First-principles data

compound, symmetry, system, functional, remark, result
Cr3Si-type Nb₃Pt, -, "Sr_Nb, 1 out of 24", HSE06, -, N(E) within ~0.4 eV of E_F 0.693 states/eV per atom
monoclinic C6 Ge1 Si6 Sn1, Cm, "V_C⁰ (site 4 of 6), 28-atom supercell", MS-B86bl, -, N(E) within ~0.4 eV of E_F 0.111 states/eV per atom
rhombohedral O1 Se7 Zr5, R3m, -, r²SCAN, -, N(E) within ~0.4 eV of E_F 0.309 states/eV per atom; ΔH_mix relative to Zr₅O₈ (R3̄m) and Zr₅Se₈ (R3̄m) 0.775 meV atom⁻¹
NiSi2, Fm-3m, "Cr substituting for Ni, 1 in 16", LDA, doubtful, N(E) within ~0.4 eV of E_F 0.318 states/eV per atom
monoclinic Al7 Ni5 Rh2, P2/m, "Rh_Al⁰ (site 4 of 4), 28-atom supercell", r²SCAN, -, N(E) within ~0.4 eV of E_F 0.499 states/eV per atom
hexagonal In1 Zr5, P6̄2m, -, HSEsol, -, N(E) within ~0.4 eV of E_F 0.627 states/eV per atom
HfPd3, Pm-3m, "neutral Pd-on-Hf antisite, 32-atom cell", PBEsol, doubtful, N(E) within ~0.4 eV of E_F 0.362 states/eV per atom
rhombohedral Co1 Mn3 Si2 V2, R3m, "Pt_Co, 1 out of 4", r²SCAN, -, N(E) within ~0.4 eV of E_F 0.501 states/eV per atom
tetragonal Al1 Ti2 W1, P4/mmm, -, r²SCAN, -, N(E) within ~0.4 eV of E_F 0.603 states/eV per atom
orthorhombic Al1 Ir1 Mo5 Ru1, Pmm2, "Mo_Ru⁰, 32-atom supercell", HSE06, -, N(E) within ~0.4 eV of E_F 0.449 states/eV per atom
SrAuIn2Ge, I4mm, "Na substituting for Sr, 1 in 5", LDA, -, N(E) within ~0.4 eV of E_F 0.277 states/eV per atom
orthorhombic Ba2 Cu1 O3, Immm, "Zr_Ba, 1 out of 10", HSE06, -, N(E) within ~0.4 eV of E_F 0.103 states/eV per atom
MgTaRh2, I4/mmm, -, PBEsol, -, N(E) within ~0.4 eV of E_F 0.442 states/eV per atom
Mg4Pt2PdAu, R-3m, "Ag substituting for Pt, 1 in 8", r2SCAN-L, -, N(E) within ~0.4 eV of E_F 0.329 states/eV per atom
tetragonal In2 Pt9 W1, P4/mmm, "Al_Pt (site 3 of 4), 1 out of 18", SOGGA, -, N(E) within ~0.4 eV of E_F 0.534 states/eV per atom
hexagonal Hf2 Pd3 Pt3, P6₃/mmc, -, mBEEF, -, N(E) within ~0.4 eV of E_F 0.177 states/eV per atom